Crystal  Space group  Case  experiment  Theory  Result
tantalum(III) nitride  No. 194  (10-10) face, 5.1-Å-thick slab  bulk TaN (ε, hexagonal, P-62m): band gap 0 eV (a metal, no gap)  r2SCAN+SOC  computed bandgap 0.00 eV
Rb<sub>3</sub>TaO<sub>8</sub>  No. 121  -  -  HSE06@PBE  computed widest band gap in the vicinity of the Fermi level 5.781 eV; computed gap between the highest occupied and lowest unoccupied levels 5.781 eV